First-principles data

YIn3GaN5 (R3m); PET-OMAD-S (machine-learned potential); VRH shear modulus G 40.20 GPa; E_VRH 109.4 GPa; C11 204.3 GPa; C12 98.95 GPa; C13 81.67 GPa; C33 242.4 GPa
ScMoN3 (Pmc21); hybrid DFT (HSE06); calculated E_g^dir 2.477 eV